DFT results

| Formula | Case | Method | Remark | Result |
|---|---|---|---|---|
| pristine β-Ga2O3(010) | Cl atom (in Cl2Si; bonded to Si; one of 2 alike) of reacted SiCl4 (split into Cl2Si (on O) and 2 × Cl (on Ga)), adsorption density 0.73 nm⁻² | PBEsol ΔSCF on r2SCAN+rVV10 geometries | not checked against measurements; the surface is metastable, as it has a lower form; other products may be lower | Cl 2p3/2 binding energy minus that of Cl bonded to Si in gaseous SiCl4 -1.11 eV |
| amorphous InGaZnO4 bearing 6.9 OH groups per square nanometer | Cl atom (in BClHO; bonded to B; accepting an H bond from O) of the adsorbed product of the step O-BCl2* + H2O → O-BCl(OH)* + HCl (earlier: BCl3 binds at O-H and loses Cl as HCl), adsorption density 0.86 nm⁻² | HSE06 ΔSCF on r2SCAN+rVV10 geometries | not checked against measurements; one small patch, and a learned potential made the glass; the surface is metastable, as it has a lower form; the product may have lower forms | Cl 2p3/2 binding energy minus that of Cl bonded to B in gaseous BCl3 -2.55 eV |
| pristine C54 TiSi2(001) | Cl atom (bonded to Ti of the surface; one of 3 alike) of reacted WCl6 (split into Cl3W (on Si and Ti) and 3 × Cl (on Ti)), adsorption density 0.64 nm⁻² | r2SCAN ΔSCF on r2SCAN+rVV10 geometries | not checked against measurements; the thin slab distorts; the surface is metastable, as it has a lower form; other products may be lower | Cl 2p3/2 binding energy shift relative to Cl bonded to W in gas-phase WCl6 (work function of the adsorbate-free surface added) -4.07 eV; Cl 2p3/2 BE shift, initial-state part (adsorbate-free surface WF added, reference: Cl bonded to W in gas-phase WCl6) -2.19 eV; Cl 2p3/2 BE shift due to final-state effects, referenced to Cl bound to W in WCl6 vapor (WF of the adsorbate-free surface added to the BE) -1.88 eV |
| bare Ta(110) | Cl atom (bonded to 3 Ta of the surface; one of 5 alike) of reacted Si2Cl6 (split into ClSi (on Ta), 5 × Cl (on Ta) and Si (on Ta)), coverage 0.81 per nm² | PBEsol ΔSCF on r2SCAN+rVV10 geometries | not checked against measurements; other products may be lower | Cl 2p3/2 binding energy shift relative to Cl bonded to Si in gas-phase Si2Cl6 (work function of the adsorbate-free surface added) -1.97 eV |
| clean (-111)-oriented monoclinic HfO2 surface | Cl atom (bonded to Mo; 4.0 Å above the adsorbate-free surface's top heavy atom) of intact adsorbed MoOCl4, adsorption density 0.76 nm⁻² | r2SCAN ΔSCF on r2SCAN+rVV10 geometries | not checked against measurements; less sure, as electrons probably drifted into a level that the hole pulls down | Cl 2p3/2 binding energy minus that of Cl bonded to Mo in gaseous MoOCl4 -1.99 eV; final-state relaxation contribution to the Cl 2p3/2 chemical shift from chlorine bonded to molybdenum in the free MoOCl4 molecule -1.15 eV |
| bare Ge(100), with buckled dimers (p(2×2)) | Cl atom (bonded to Ge of the surface) of reacted SiH3Cl (split into SiH3 (on Ge) and Cl (on Ge)), coverage 0.78 per nm² | PBEsol ΔSCF on r2SCAN+rVV10 geometries | not checked against measurements; other products may be lower | Cl 2p3/2 binding energy minus that of Cl bonded to Si in gaseous SiH3Cl -3.20 eV |
| clean (0001) surface of cobalt | Cl atom (bonded to 3 Co of the surface) of the adsorbed product of the step TaCl5 → TaCl4* + Cl*, adsorption density 1.19 nm⁻² | PBEsol ΔSCF on r2SCAN+rVV10 geometries | not checked against measurements; the product may have lower forms | ΔE_B(Cl 2p3/2) + Φ(adsorbate-free surface), relative to the average over 5 Cl bonded to Ta in gaseous TaCl5 -2.21 eV |
| Ir(111) with one fcc-bound O atom per four top-layer Ir atoms (2×2 periodicity) | Cl atom (bonded to Ta; Cl-Ta 2.34 Å) of intact adsorbed TaCl5, adsorption density 0.98 nm⁻² | PBEsol ΔSCF on r2SCAN+rVV10 geometries | not checked against measurements; at best metastable, as a reacted form is lower; a bond of the surface opens | ΔE_B(Cl 2p3/2) + Φ(adsorbate-free surface), relative to the average over 5 Cl bonded to Ta in gaseous TaCl5 -2.64 eV |